Crystal  Space group  System  Theory  Result
HfZrVTe2Se4  P1, No. 1  -  HSE06+D3(BJ)  density of states N(E) averaged over approximately EF ± 0.4 eV 0.264 states/eV per atom; spin polarisation in the vicinity of the Fermi level 35.29 %; largest local magnetic moment (spin contribution) 1.813 Bohr magnetons
ZrIr2Zn  Fm-3m, No. 225  point defect Au_Ir, 1-in-16 replacement  HSE06  density of states N(E) averaged over approximately EF ± 0.4 eV 0.198 states/eV per atom
Ti2CrIr  Fm-3m, No. 225  vanadium at the Cr position, with 25% vanadium  rVV10  density of states N(E) averaged over approximately EF ± 0.4 eV 0.969 states/eV per atom; spin polarisation in the vicinity of the Fermi level -33.70 %; total spin moment per cell 3.27 Bohr magnetons; largest local magnetic moment (spin contribution) 1.282 Bohr magnetons
Ba3Ga2Al3  P63/mmc  In substituting for Ga, 1 in 8  TM  density of states N(E) averaged over approximately EF ± 0.4 eV 0.472 states/eV per atom
SrAgO2  P4/mmm, No. 123  neutral point defect V_O, 32-atom supercell  PBEsol  density of states N(E) averaged over approximately EF ± 0.4 eV 0.155 states/eV per atom
VHf2NbC4  P-1  Cl substituting for C (next to 3 Hf, 1 Nb and 2 V), 1 in 16  HSE06  density of states N(E) averaged over approximately EF ± 0.4 eV 0.194 states/eV per atom
WIr2Co  Ama2, No. 40  -  HSE06  density of states N(E) averaged over approximately EF ± 0.4 eV 0.305 states/eV per atom; spin polarisation in the vicinity of the Fermi level 19.20 %; largest local magnetic moment (spin contribution) 1.995 Bohr magnetons
CrCo2Ga  P4/mmm, No. 123  neutral point defect V_Cr, 32-atom supercell  PBEsol  density of states N(E) averaged over approximately EF ± 0.4 eV 0.954 states/eV per atom
TiVMo2N4  P3m1, No. 156  -  PBEsol  density of states N(E) averaged over approximately EF ± 0.4 eV 0.506 states/eV per atom
Ba3Hf3As5P  Cm  -  PBEsol  density of states N(E) averaged over approximately EF ± 0.4 eV 0.219 states/eV per atom; VRH shear modulus G 40.79 GPa; E_VRH 102.8 GPa; maximum zone-centre phonon frequency ω_max of the modelled cell 264.6 cm⁻¹; alloy formation enthalpy from the R-3m parent compounds BaHfAs2 and BaHfP2 1.280 meV per atom; Poisson's ratio (Hill) 0.260
NiAl6  R-3  -  PBEsol  density of states N(E) averaged over approximately EF ± 0.4 eV 0.393 states/eV per atom
Pt9Cu2In  P4/mmm, No. 123  neutral point defect V_Pt (site 3 of 4), 24-atom supercell  r²SCAN  density of states N(E) averaged over approximately EF ± 0.4 eV 0.814 states/eV per atom
ordered Hf1.25Zr0.25Ti0.5N  P1, No. 1  point defect B_N (next to 3 Hf, 2 Ti and 1 Zr), 1-in-12 replacement  HSE06  density of states N(E) averaged over approximately EF ± 0.4 eV 0.328 states/eV per atom
B11 TiAg  P4/nmm, No. 129  -  r2SCAN+rVV10  density of states N(E) averaged over approximately EF ± 0.4 eV 0.502 states/eV per atom
PtPdTe3S  -  point defect Ni_Pt in a sheet, 1-in-4 replacement  HSE12s  density of states N(E) averaged over approximately EF ± 0.4 eV 0.333 states/eV per atom
L10 AuCu  P4/mmm  Lu substituting for Au, 1 in 16  r²SCAN  density of states N(E) averaged over approximately EF ± 0.4 eV 0.294 states/eV per atom